r²SCAN predicts that the (100) SC16 gallium arsenide surface has an ionization potential of 4.97 eV. In experiments on GaAs (F-43m), the ionisation energy is 5.66 eV (single crystal, (100) face, S-passivated surface, not clean, UPS).

r²SCAN gives monoclinic Nb31S4Se4 (space group C2/m, #12) a density of 7.62 g/cm³, an energy above competing phases of 17 meV/atom, a cohesive energy of 6.10 eV/atom and a states at Fermi level of 0.73 per eV per atom.

r²SCAN gives orthorhombic yttrium palladium mercury telluride (YPdHgTe) (space group Cmcm, #63) (no spin) a volume of 23.3 Å³ per atom.

r²SCAN predicts that tetragonal indium technetium oxide (In31TcO32) (space group P4mm, #99) has a volume of 18.2 Å³ per atom.

r²SCAN predicts that orthorhombic B2BiO6Y (space group Pmn21, #31) has a density of 6.14 g/cm³, an energy above competing phases of 60 meV/atom and a cohesive energy of 6.20 eV/atom.

r²SCAN predicts that orthorhombic manganese iron boride (MnFe2B3) (space group Cmcm, #63) has a shear modulus of 182 GPa and a Young's modulus of 434 GPa.

r²SCAN gives BiW2Se2S2BrCl2 (space group P1) a bulk modulus of 23 GPa.

r²SCAN gives tetragonal AlLa2Na2O10V2 (space group I4/mmm, #139) a net magnetic moment of 0.00 μB per atom.

r²SCAN gives Sc5Si2Sb2 (space group Cmce) a net magnetic moment of 0.00 μB per atom.

r2SCAN+U predicts that tetragonal magnesium nickel oxide (MgNi2O3) (space group P4/mmm, #123) has a formation energy of -1.85 eV per atom.

r2SCAN+rVV10 gives the (22-1) facet of monoclinic magnesium zinc beryllium telluride (MgZnBeTe3) (space group Cc, #9) a surface energy of 0.58 J/m².

HSE06 predicts that cubic lithium lanthanum tungsten oxide (Li3La3W2O12) (space group Ia-3d, #230) has a net magnetic moment of 0.00 μB per atom.